{"formula": "m-zirconium dioxide", "case": "Ge–Si complex (Ge_Zr–Si_Zr), charge -1, spin 1/2, about C1 symmetry, nucleus: Zr with 7 O at 2.05 to 2.27 Å, 3.64 Å from the atom with the most spin", "xc": "PBEsol on HSE06 geometries", "remark": "this charge is never the stable one", "⁹¹Zr quadrupole coupling constant CQ [MHz]": -19.8, "net unpaired spin inside the atomic Voronoi polyhedron [electrons]": 0.011}
{"formula": "ordered Hf0.5Zr0.5O2", "sg": "Pc", "case": "N–Sr complex (N_O–Sr_Hf), polar orthorhombic phase, Hf and Zr in alternate (001) planes, charge 0, spin 1/2, on the O site with 2 Hf and 1 Zr at a mean 2.11 Å, about C1 symmetry, nucleus: Zr with 6 O at 1.99 to 2.26 Å and 1 N at 2.19 Å, 2.19 Å from the atom with the most spin", "xc": "DD-PBE0 on HSE06 geometries", "⁹¹Zr quadrupole coupling constant CQ [MHz]": -35.2, "net unpaired spin inside the atomic Voronoi polyhedron [electrons]": -0.009}